At the r2SCAN on r2SCAN+rVV10 geometries level, a C atom (bonded to O and W; one of 6 alike) of intact adsorbed W(CO)6 on hydroxylated monoclinic ZrO2(-111), with 4.5 bridging OH per nm² (coverage 0.75 per nm²) shows a ground-state Bader charge of C of 0.89 e and a range of initial-state C 1s core-level shifts among like atoms (max − min) of 0.18 eV.